Simulation summary

With r2SCAN, we obtain for ferroelectric orthorhombic (Pca2_1) HfO2 with 1.56% uncompensated oxygen vacancies (per O site) ((001) film at -2% biaxial strain, Hf32O63 cell, uniform polarization reversal with oxygen crossing the cation planes, through Pbcm) (remark: the same calculation in r2SCAN+rVV10 missed its lab check; real films switch at far lower fields) an E_c (intrinsic, max. path slope, forward) of 22.2 MV/cm and a backward intrinsic coercive field (maximum-slope estimate from the switching path) of 22.2 MV/cm. With r2SCAN, we obtain for polar orthorhombic (Pca21) HfO2 with Mg on 3.12% of the cation sites and compensating vacancies on 1.56% of the O sites ((111) film at +2% biaxial strain, one quasi-random Hf31MgO63 cell, uniform polarization reversal through the tetragonal structure) (remark: the same calculation in r2SCAN+rVV10 missed its lab check; the tetragonal structure is distorted; real films switch at far lower fields) an E_c (intrinsic, max. path slope, forward) of 13.3 MV/cm and a backward intrinsic coercive field (maximum-slope estimate from the switching path) of 10.9 MV/cm. Calculations on wz-Al0.67Sc0.33N with a cation-site Ga concentration of 8.33% (-2% biaxially strained (0001) film, disorder represented by a single Al28Sc16Ga4N48 SQS, concerted polarization flip through the flat-layered hexagonal structure) with LDA (remark: the same calculation in r2SCAN+rVV10 missed its lab check; real films switch at far lower fields) yield an E_c (intrinsic, max. path slope, forward) of 29.0 MV/cm and a backward intrinsic coercive field (maximum-slope estimate from the switching path) of 29.2 MV/cm. Calculations on cation-deficient wurtzite AlN with 4.17% of cation sites vacant to compensate O on 12.5% of anion sites (homogeneous ferroelectric switching via the layered hexagonal (h-BN-like) state, Al46N42O6 supercell, zero external stress) with LDA (remark: the same calculation in r2SCAN+rVV10 missed its lab check; real films switch at far lower fields) yield an E_c (intrinsic, max. path slope, forward) of 25.6 MV/cm and a backward intrinsic coercive field (maximum-slope estimate from the switching path) of 25.5 MV/cm. Calculations on polar orthorhombic (Pca21) HfO2 with Si on 6.25% of the cation sites ((001) film at -1% biaxial strain, one quasi-random Hf30Si2O64 cell, uniform polarization reversal with oxygen crossing the cation planes, through Pbcm) with PBEsol (remark: the same calculation in r2SCAN+rVV10 missed its lab check; real films switch at far lower fields) yield an E_c (intrinsic, max. path slope, forward) of 19.3 MV/cm and a backward intrinsic coercive field (maximum-slope estimate from the switching path) of 19.1 MV/cm. With LDA, we obtain for polar orthorhombic (Pca21) HfO2 with Sc on 6.25% of the cation sites and compensating vacancies on 1.56% of the O sites (stress-free, one quasi-random Hf30Sc2O63 cell, uniform polarization reversal through the tetragonal structure) (remark: the same calculation in r2SCAN+rVV10 missed its lab check; real films switch at far lower fields) an E_c (intrinsic, max. path slope, forward) of 15.2 MV/cm and a backward intrinsic coercive field (maximum-slope estimate from the switching path) of 14.5 MV/cm. With r2SCAN, we obtain for Hf/C co-substituted wurtzite AlN (8.33% of cation sites Hf, 8.33% of anion sites C) (zero stress, single Al44Hf4C4N44 SQS, homogeneous polarization switching via the nonpolar h-BN-like phase) (remark: the same calculation in r2SCAN+rVV10 missed its lab check; real films switch at far lower fields) an E_c (intrinsic, max. path slope, forward) of 26.8 MV/cm and a backward intrinsic coercive field (maximum-slope estimate from the switching path) of 24.2 MV/cm. Calculations on La,Mo-codoped polar orthorhombic HfO2 (Pca2₁) with 12.5% La and 6.25% Mo on the cation sites (fully relaxed at zero stress, one Hf26La4Mo2O64 special quasirandom structure, uniform switching path that exchanges the polar and spacer layers) with r2SCAN (remark: the same calculation in r2SCAN+rVV10 missed its lab check; real films switch at far lower fields) yield an E_c (intrinsic, max. path slope, forward) of 10.4 MV/cm and a backward intrinsic coercive field (maximum-slope estimate from the switching path) of 16.4 MV/cm. With LDA, we obtain for Pca2₁ Hf0.5Zr0.5O2 with 3.12% Te on the cation sites (σ = 0, Zr16Hf15TeO64 SQS (one configuration), homogeneous P reversal through Pbcm, O anions traversing the metal planes) (remark: the same calculation in r2SCAN+rVV10 missed its lab check; real films switch at far lower fields) an E_c (intrinsic, max. path slope, forward) of 17.0 MV/cm and a backward intrinsic coercive field (maximum-slope estimate from the switching path) of 16.5 MV/cm. With PBEsol, we obtain for polar Pca2₁ HfO2 containing Fe on 18.8% of cation sites together with compensating O-site vacancies on 4.69% of O sites (fully relaxed at zero stress, one Hf26Fe6O61 special quasirandom structure, uniform switching path that exchanges the polar and spacer layers) (remark: the same calculation in r2SCAN+rVV10 missed its lab check; an electronic state is unsure; real films switch at far lower fields) an E_c (intrinsic, max. path slope, forward) of 9.3 MV/cm and a backward intrinsic coercive field (maximum-slope estimate from the switching path) of 5.7 MV/cm. With r2SCAN, we obtain for wz-Al0.67Sc0.33N with a cation-site Lu concentration of 12.5% (zero stress, single Al26Sc16Lu6N48 SQS, homogeneous polarization switching via the nonpolar h-BN-like phase) (remark: the same calculation in r2SCAN+rVV10 missed its lab check; real films switch at far lower fields) an E_c (intrinsic, max. path slope, forward) of 11.2 MV/cm and a backward intrinsic coercive field (maximum-slope estimate from the switching path) of 10.9 MV/cm. Calculations on Pca2₁ Hf0.5Zr0.5O2 with 9.38% Ti on the cation sites (fully relaxed at zero stress, one Zr15Hf14Ti3O64 special quasirandom structure, uniform switching path that exchanges the polar and spacer layers) with r2SCAN+rVV10 (remark: this method missed its lab check; another path to the same state is lower; real films switch at far lower fields) yield an E_c (intrinsic, max. path slope, forward) of 11.9 MV/cm and a backward intrinsic coercive field (maximum-slope estimate from the switching path) of 11.9 MV/cm. With PBEsol, we obtain for polar Pca2₁ HfO2 containing Al on 6.25% of cation sites together with compensating O-site vacancies on 1.56% of O sites ((111) layer under equibiaxial strain of 0%, one Hf30Al2O63 special quasi-random cell, domain-wall-free switching through Pbcm with oxygen displaced across the cation layers) (remark: the same calculation in r2SCAN+rVV10 missed its lab check; real films switch at far lower fields) an E_c (intrinsic, max. path slope, forward) of 18.9 MV/cm and a backward intrinsic coercive field (maximum-slope estimate from the switching path) of 17.3 MV/cm. With r2SCAN+rVV10, we obtain for Lu,Nb-codoped polar orthorhombic Hf0.5Zr0.5O2 (Pca2₁) with 12.5% Lu and 12.5% Nb on the cation sites (zero stress, single Hf12Zr12Lu4Nb4O64 SQS, homogeneous polarization switching via the tetragonal phase) (remark: this method missed its lab check; real films switch at far lower fields) an E_c (intrinsic, max. path slope, forward) of 10.7 MV/cm and a backward intrinsic coercive field (maximum-slope estimate from the switching path) of 11.9 MV/cm. Calculations on wurtzite AlN alloyed with La at 8.33% of cation sites, where La-containing and La-free basal cation planes alternate (homogeneous ferroelectric switching via the layered hexagonal (h-BN-like) state, Al44La4N48 supercell, zero external stress) with LDA (remark: the same calculation in r2SCAN+rVV10 missed its lab check; real films switch at far lower fields) yield an E_c (intrinsic, max. path slope, forward) of 39.7 MV/cm and a backward intrinsic coercive field (maximum-slope estimate from the switching path) of 39.6 MV/cm. With PBEsol, we obtain for wurtzite AlN co-doped with Zn (12.5% of cation sites) and Zr (12.5% of cation sites) (zero stress, single Al36Zn6Zr6N48 SQS, homogeneous polarization switching via the nonpolar h-BN-like phase) (remark: the same calculation in r2SCAN+rVV10 missed its lab check; real films switch at far lower fields) an E_c (intrinsic, max. path slope, forward) of 18.2 MV/cm and a backward intrinsic coercive field (maximum-slope estimate from the switching path) of 18.5 MV/cm. With LDA, we obtain for polar orthorhombic (Pca21) Hf0.5Zr0.5O2 with S on 3.12% of the anion sites (fully relaxed at zero stress, one Hf16Zr16O62S2 special quasirandom structure, uniform switching path that exchanges the polar and spacer layers) (remark: the same calculation in r2SCAN+rVV10 missed its lab check; real films switch at far lower fields) an E_c (intrinsic, max. path slope, forward) of 15.5 MV/cm and a backward intrinsic coercive field (maximum-slope estimate from the switching path) of 11.6 MV/cm. Calculations on wz-AlN with a cation-site Sc concentration of 25% (-3% biaxially strained (0001) film, disorder represented by a single Al36Sc12N48 SQS, concerted polarization flip through the flat-layered hexagonal structure) with r2SCAN+rVV10 (remark: this method missed its lab check; real films switch at far lower fields) yield an E_c (intrinsic, max. path slope, forward) of 40.8 MV/cm and a backward intrinsic coercive field (maximum-slope estimate from the switching path) of 40.6 MV/cm. Calculations on polar Pca2₁ ZrO2 containing Sr on 3.12% of cation sites together with compensating O-site vacancies on 1.56% of O sites ((111) layer under equibiaxial strain of 0%, one Zr31SrO63 special quasi-random cell, domain-wall-free switching through Pbcm with oxygen displaced across the cation layers) with r2SCAN+rVV10 (remark: this method missed its lab check; real films switch at far lower fields) yield an E_c (intrinsic, max. path slope, forward) of 15.7 MV/cm and a backward intrinsic coercive field (maximum-slope estimate from the switching path) of 14.4 MV/cm. Calculations on polar orthorhombic (Pca21) ZrO2 with Gd on 6.25% of the cation sites and compensating vacancies on 1.56% of the O sites ((001) film at +3% biaxial strain, one quasi-random Zr30Gd2O63 cell, uniform polarization reversal with the polar and spacer layers swapping roles) with LDA (remark: the same calculation in r2SCAN+rVV10 missed its lab check; real films switch at far lower fields) yield an E_c (intrinsic, max. path slope, forward) of 30.5 MV/cm and a backward intrinsic coercive field (maximum-slope estimate from the switching path) of 28.2 MV/cm. With r2SCAN, we obtain for polar Pca2₁ HfO2 containing Er on 12.5% of cation sites together with compensating O-site vacancies on 3.12% of O sites (σ = 0, Hf28Er4O62 SQS (one configuration), homogeneous P reversal through Pbcm, O anions traversing the metal planes) (remark: the same calculation in r2SCAN+rVV10 missed its lab check; real films switch at far lower fields) an E_c (intrinsic, max. path slope, forward) of 24.6 MV/cm and a backward intrinsic coercive field (maximum-slope estimate from the switching path) of 31.0 MV/cm. With PBEsol, we obtain for polar Pca2₁ Hf0.5Zr0.5O2 containing Ca on 3.12% of cation sites together with compensating O-site vacancies on 1.56% of O sites (Zr16Hf15CaO63 SQS (one configuration), (001) film strained biaxially by -1%, collective polarization reversal, o-t-o path) (remark: the same calculation in r2SCAN+rVV10 missed its lab check; real films switch at far lower fields) an E_c (intrinsic, max. path slope, forward) of 9.9 MV/cm and a backward intrinsic coercive field (maximum-slope estimate from the switching path) of 8.3 MV/cm. With LDA, we obtain for polar orthorhombic (Pca21) HfO2 (coherent (nucleation-free) switching with polar-spacer role reversal, (111) film, -3% biaxial strain) (remark: the same calculation in r2SCAN+rVV10 missed its lab check; real films switch at far lower fields) an E_c (intrinsic, max. path slope, forward) of 12.9 MV/cm and a backward intrinsic coercive field (maximum-slope estimate from the switching path) of 12.9 MV/cm. With r2SCAN, we obtain for wurtzite GaN co-doped with Zn (8.33% of cation sites) and Si (8.33% of cation sites) (zero stress, single Ga40Zn4Si4N48 SQS, homogeneous polarization switching via the nonpolar h-BN-like phase) (remark: the same calculation in r2SCAN+rVV10 missed its lab check; real films switch at far lower fields) an E_c (intrinsic, max. path slope, forward) of 40.3 MV/cm and a backward intrinsic coercive field (maximum-slope estimate from the switching path) of 41.8 MV/cm.